Computed values

PBEsol ΔSCF on r2SCAN+rVV10 geometries gives a surface Hf atom (bonded to 4 F and 4 O; 2.2 Å below the adsorbate-free surface's top heavy atom; one of 2 alike) beside intact adsorbed pyridine on HfO2(-111) (monoclinic, fluorinated, F coverage 18.3 nm⁻²) (coverage 0.76 × 10¹⁴ cm⁻²) (remark: its lab check passed, but had no case like this; the surface is metastable, as it has a lower form; its calibration, in a metal, may not carry over; a bond of the surface opens; less sure for a transition metal in a compound) a core-level Hf 4f7/2 binding energy (from the vacuum level of the adsorbate-free surface, calibrated to one measured line) of 24.17 eV. PBEsol ΔSCF on r2SCAN+rVV10 geometries predicts that a Hf atom (in C9H24HfN3; bonded to 3 N, and to 2 O of the surface) of the adsorbed product of the step O-H* + Hf(NEtMe)4 → O-Hf(NEtMe)3* + HNEtMe on α-cristobalite SiO2(101) with 4.9 single silanols per nm² (coverage 0.61 per nm²) (remark: its lab check passed, but had no case like this; its calibration, in a metal, may not carry over; the product may have lower forms; less sure for a transition metal in a compound) has a core-level Hf 4f7/2 binding energy (from the vacuum level of the adsorbate-free surface, calibrated to one measured line) of 20.60 eV.